DFT results

An In atom (bonded to 5 O; 3.65 Å from the defect) at interstitial H (charge -1; as a hydroxyl; nearest metals Ga at 2.4 Å, Ga at 2.5 Å, Zn at 2.5 Å, Zn at 3.2 Å and In at 3.4 Å) in reduced-density amorphous InGaZnO4 (ρ = 4.75 g cm⁻³) was studied in DFT (r2SCAN) (remark: such values missed their lab check, which had only other elements; a learned potential made the glass; metals trap two of the electrons, and in HSE06 such forms are almost never as stable as charge +1; includes a lasting rearrangement of the glass; the sign means little, as η is near 1), where its quadrupole coupling C_Q of ¹¹⁵In equals 263 MHz and its field-gradient asymmetry η equals 0.97.